## OH-terminated monoclinic HfO₂(-111) (2.3 terminal and 2.3 bridging OH nm⁻²), HfCl4 adsorbed on a full inhibitor layer of (dimethylamino)trimethylsilane (bound by SiMe3(NMe2) + H* → SiC3H9* + C2H7N; 3.1 per nm²), less one molecule per cell,, 1.31 nm² cell
ωB97M-V//r²SCAN+rVV10 results
remark: not checked against measurements; the reference layer relaxed to a lower form
molecular adsorption energy (negative if bound): -2.75 eV